- MoMn₃Al₂Ge₂ (P4̄m2), double counting: fixed, kelvin: 600: r2SCAN+DMFT at 600 K with a fixed double counting, paramagnetic theoretical paramagnetic-phase band gap from dynamical mean-field theory 0.0 eV, max. local √⟨m_z²⟩ (DMFT) 3.23 Bohr magnetons
- Au₄S (Pm), without spin polarization: r2SCAN+rVV10 density 13.61 g cm⁻³, E_coh 3.60 eV per atom, density of states at the Fermi level 0.237 per eV per atom
- ZrN₂O₅ (P1̄): HSE06+D3 theoretical minimum vertical gap between the valence and conduction bands 4.47 eV, density 3.19 g cm⁻³
- ordered LaErIn₁.₅Al₀.₅ (Fmm2): r2SCAN meta-GGA (remark: 4f moments left out) max. atomic moment 0.14 Bohr magnetons, net magnetization 0.00 T, spin polarization ratio at the Fermi energy (absolute value) 0.00 %, energy advantage of parallel spin alignment over the best alternative arrangement -4.5 meV per magnetic atom
- NbPd₃Te₃ (P6₃/mcm): r2SCAN+rVV10 density 8.28 g cm⁻³, E_hull (compound itself excluded from the hull) 166 meV per atom, E_coh 4.24 eV per atom, density of states at the Fermi level 0.43 per eV per atom
- MnPd₄Ag (P4/mmm), (111) surface plane: r2SCAN meta-GGA surface energy per unit area 1.59 J/m^2
- CaNi₄Si (Pmma), without spin polarization: r2SCAN meta-GGA density 6.28 g cm⁻³, E_coh 4.63 eV per atom, density of states at the Fermi level 0.406 per eV per atom
- Nb₂SiO₅ (P1̄): r2SCAN meta-GGA net magnetic moment μ 0.06 μB/atom